Computed values

PBEsol on HSE06 geometries predicts that a Si antisite on the C site (SiC) in beta-silicon carbide (3C polytype, charge +1, spin 1/2, about Cs symmetry, nucleus: Si with 3 C at 1.86 to 1.88 Å and 1 Si at 2.16 Å, 2.16 Å from the atom with the most spin, mean of 2 alike) has a net spin on the atom (in its Voronoi cell) of 0.016 electrons.

DD-PBE0 on HSE06 geometries predicts that La on Hf's site next to La on Hf's site in HfO2 in Pca21 (charge -1, spin 1/2, about C1 symmetry, nucleus: Hf with 7 O at 1.99 to 2.23 Å, 2.2 Å from the atom with the most spin) (remark: this charge is never the stable one; the defect's images may have set the spin's place; the electron may be partly the host's own) has a net spin on the atom (in its Voronoi cell) of -0.017 electrons.